Calculated properties

LDA+SOC run on W-Mo-Al compound WMo2Al in Ama2, +2.4% uniaxial strain parallel to [001] finished: density of states within about 0.2 eV of the Fermi level = 0.460 states/eV per atom